Simulation summary

formula, space group, method, result
Al4P2AsSb, Pmm2, DFT (r2SCAN), lattice constant a 4.026 Å; lattice parameter b 8.063 Å; c lattice constant 5.691 Å; calculated density 3.295 g cm⁻³; mean NN distance 2.436 Å; minimum first-shell distance around As 2.437 Å
ordered K₀.₂Na₀.₈Br, R-3m, DFT (r2SCAN), effective mass of electrons 0.34 m₀
ordered Sn₀.₁Ge₀.₉, R3m, rVV10, electronic DOS in a window of about ±0.2 eV centered on the Fermi energy 0.049 states/eV per atom
CuLa₃, P4/mmm, DFT-PBEsol, calculated electronic band gap 0.00 eV